Computed values

compound  symmetry  system  method  remark  result
C1 Li1  Immm, orthorhombic  (100) facet, d_slab = 10.9 Å  optB88-vdW  doubtful: it includes the strain energy of another functional's geometry  surface energy γ 0.75 J/m²
Ge2 N4 Si1  P2_1/m, monoclinic  -  BLYP  -  calculated smallest direct gap 3.055 eV
Al1 In1 O3  R3c, rhombohedral  -  GGA-PBE  -  εs 14.2
Li4ZrTiSi2O10  P4mm  -  GGA-PBE  doubtful: it includes the strain energy of another functional's geometry  mixing energy relative to Li2TiSiO5 and Li2ZrSiO5 in the P4/nmm structure 7.485 meV per atom